With r2SCAN+rVV10, we obtain for an unsupported 6-cation-layer (111) slab cleaved from ferroelectric o-Hf₀.₅Zr₀.₅O₂ (Pca21) (polar axis along c, alternating Hf and Zr planes, clean surfaces) (remark: not checked against measurements) a film-center polar displacement along the bulk polar direction divided by the bulk polar displacement of 76 %, an in-plane polar displacement of cations relative to anions at the film centre (magnitude) of 0.224 Å and a mid-film polar displacement δz (cations relative to anions, z toward the positive face) of 0.061 Å.